| Crystal | Symmetry | Case | Theory | Average volume per atom [A^3/atom] |
|---|---|---|---|---|
| FeCoPd3 | R3m | - | SevenNet-l3i5 (machine-learned potential) | 14 |
| Ce2Co2SiGeH2 | P4mm, No. 99 | 1 + 1 superlattice | PBEsol | 14 |